Computed values

[BF3(OH)]⁻ = [BOF3]²⁻ + H⁺ (aqueous) | r²SCAN-D4/SMD//B3LYP-D4 with 12 explicit outer waters (remark: the same calculation in ωB97M-V/SMD missed its lab check; the method's mean absolute error on like measurements is 2.6 log units) | acid dissociation constant (pKa) at 25 °C 12.8
aqueous equilibrium [In(C10H12N2O8)(H2O)2]⁻ ⇌ [In(C10H12N2O8)(OH)]²⁻ + H2O + H⁺, ligand, in any protonation state: ethylenediaminetetraacetate | r²SCAN-D4/SMD//B3LYP-D4 with 12 explicit outer waters (remark: the same calculation in ωB97M-V/SMD missed its lab check; the method's mean absolute error on like measurements is 2.6 log units) | acid dissociation constant (pKa) at 25 °C 5.3
acid–base equilibrium [Ni(OH)(H2O)5]²⁺ ⇌ H⁺ + [Ni(OH)2(H2O)4]⁺ in aqueous medium | LC-ωPBE-D3(BJ)/SMD//B3LYP-D4 with no outer waters and a literature proton hydration energy (remark: the same calculation in ωB97M-V/SMD missed its lab check; the method's mean absolute error on like measurements is 4.1 log units; a ligand is largely a radical, so the oxidation state is only formal) | acid dissociation constant (pKa) at 25 °C 2.9
the aqueous equilibrium [La(H2PO4)(H2O)8]²⁺ ⇌ [La(HPO4)(H2O)7]⁺ + H2O + H⁺, ligand, in any protonation state: phosphate | ωB97M-V/SMD//B3LYP-D4 with 12 explicit outer waters (remark: this method missed its lab check; the method's mean absolute error on like measurements is 1.6 log units) | acid dissociation constant (pKa) at 25 °C 2.9 | ΔrG° at 25 °C 16.6 kJ mol⁻¹